Calculated properties

Crystal	Symmetry	System	Method	Remark	Result
rhombohedral Zn$_2$NCl	No. 160	ε$_{biax}$ = +2% in the (0001) plane	PBE+D3	-	strain energy 7.493 meV per atom; ⟨σ$_∥$⟩ (tension positive) 3.583 GPa
trigonal AlGa$_5$N$_5$P	No. 156	biaxially strained by +4.5% in the (0001) plane, cell otherwise fixed	PET-OMAD-S (machine-learned potential)	-	strain energy 52.53 meV per atom; ⟨σ$_∥$⟩ (tension positive) 13.60 GPa
MgSnZn2O4	P-42m	+1.6% uniaxial strain along [001], other dimensions held	PBE+D3	doubtful: it includes the strain energy of another functional's geometry	strain energy 0.544 meV per atom
trigonal CdHgZnS$_3$ (cadmium mercury zinc sulfide)	No. 156	ε$_{biax}$ = +2% in the (0001) plane	r2SCAN	-	strain energy 5.427 meV per atom; ⟨σ$_∥$⟩ (tension positive) 1.955 GPa
tetragonal BaHI	No. 129	+2.25% shear deformation between [100] and [001]	PET-OMAD-S+D3(BJ) (machine-learned potential)	-	strain energy 0.829 meV per atom; shear stress σ$_s$ 0.456 GPa
tetragonal Ba$_2$TaSnO$_6$ (barium tantalum tin oxide)	No. 123	ε$_{biax}$ = -1.2% in the (100) plane	PET-OMat-S (machine-learned potential)	-	strain energy 3.305 meV per atom; ⟨σ$_∥$⟩ (tension positive) -3.047 GPa
cubic TiS2	Fd-3m	-0.75% biaxial strain in the (001) plane	MACE-MPA-0 (machine-learned potential)	-	strain energy 0.427 meV per atom; ⟨σ$_∥$⟩ (tension positive) -0.468 GPa
rhombohedral Li$_2$TaNbO$_6$ (lithium tantalum niobium oxide)	No. 148	ε$_{biax}$ = +1.6% in the (0001) plane	MACE-MPA-0 (machine-learned potential)	-	strain energy 4.258 meV per atom; ⟨σ$_∥$⟩ (tension positive) 3.777 GPa
trigonal ordered In$_{0.5}$Al$_{0.5}$As	No. 156	+3.6% [0001] uniaxial strain	PET-OMAD-S (machine-learned potential)	-	strain energy 10.33 meV per atom; σ (uniaxial, tension positive) 3.631 GPa
Pb2SnTiO6	Amm2	-1% biaxial strain in the (001) plane	PET-OMAD-S (machine-learned potential)	-	strain energy 1.664 meV per atom; ⟨σ$_∥$⟩ (tension positive) -1.807 GPa
monoclinic ordered Mg$_{0.2}$Zn$_{0.8}$O	No. 8	ε$_{biax}$ = -0.5% in the (100) plane	rigid-ion Morse (force field)	-	strain energy 0.313 meV per atom; ⟨σ$_∥$⟩ (tension positive) -0.857 GPa
monoclinic ordered SnS$_{1.25}$Se$_{0.75}$	No. 8	ε$_{biax}$ = -1% in the (001) plane	PBE	-	strain energy 1.366 meV per atom; ⟨σ$_∥$⟩ (tension positive) -0.855 GPa
Sn3SeTe2	I4/mmm	+1.8% shear strain between [001] and [100]	PBEsol	-	strain energy 0.511 meV per atom; shear stress σ$_s$ 0.288 GPa
orthorhombic WCr$_3$O$_8$ (tungsten chromium oxide)	No. 65	ε$_{biax}$ = +1.6% in the (001) plane	MACE-MPA-0 (machine-learned potential)	-	strain energy 5.250 meV per atom; ⟨σ$_∥$⟩ (tension positive) 4.809 GPa
h-TiBaO$_3$	-	ε$_{biax}$ = -3% in the (0001) plane	MACE-MPA-0 (machine-learned potential)	-	strain energy 24.44 meV per atom; ⟨σ$_∥$⟩ (tension positive) -10.15 GPa
monoclinic Ag$_4$PdNiSn$_2$ intermetallic	No. 6	ε$_{biax}$ = +2% in the (001) plane	SevenNet-0 (machine-learned potential)	-	strain energy 2.014 meV per atom; ⟨σ$_∥$⟩ (tension positive) 0.918 GPa